First-principles data

We ran GGA-PBEsol on tetragonal Ti3ZrO8 [P-42m] and found that its ΔE_f is -3.17 eV per atom. When orthorhombic In5P4As [Imm2] is calculated with SevenNet-0 (machine-learned potential), the Debye temperature Θ_D from the average sound velocity is 263.1 K. When a (11-20)-oriented surface of hexagonal La2O2S [P-3m1] (8.1 Å film) is calculated with PBE0@PBE, the CBM depth below vacuum is 0.82 eV. When orthorhombic NbW2Mo3 [Cmm2] is calculated with PET-OMat-S (machine-learned potential) (remark: without LO-TO splitting), the ω_max(Γ) is 247 cm⁻¹. When CuPt-ordered InGaSb2 is calculated with SCAN (remark: doubtful: it includes the strain energy of another functional's geometry), the ΔE_f is -0.14 eV per atom. We ran DFT-LDA on the (11-20) surface of GaAlNAs [P3m1] (7.0 Å film) and found that its CBM depth below vacuum is 4.00 eV. When a (11-20)-oriented surface of rhombohedral Cd5S3Se2 [R3m] (8.5 Å film) is calculated with MACE-MPA-0 (machine-learned potential), the surface energy σ is 0.27 J m-2. We ran HSE on a neutral vacant selenium site (Va(Se)) (site 1 of 2) in trigonal Pt4TeS3Se4 [P3] (36-atom cell) (remark: doubtful: the k-mesh, or the interpolation on it, may be too coarse) and found that its computed largest energy gap near the Fermi level is 0.268 eV and its computed energy gap between occupied and unoccupied states is 0.268 eV.